Within r2SCAN, an In atom (neighbours O at 2.02, 2.06, 2.06 and 2.11 Å; nearest metal Zn at 3.26 Å; 4.72 Å from the defect) at an O vacancy holding one H (charge 0; as H on metal; the missing O was bonded to 2 In and 1 Ga; nearest metals Ga at 1.8 Å, In at 2.2 Å, In at 2.4 Å, Ga at 3.3 Å and Zn at 3.3 Å) in InGaZnO₄ (amorphous, low density, 4.75 g/cm³) (remark: a learned potential made the glass; it may ionize in a larger cell; this form is never the stable one in HSE06) is found to have a site-projected s spin magnetisation (PAW sphere) of 0.008 electrons, a p-projected spin density integrated over the atomic PAW sphere of 0.003 electrons and an on-site d spin population (PAW sphere) of 0.001 electrons.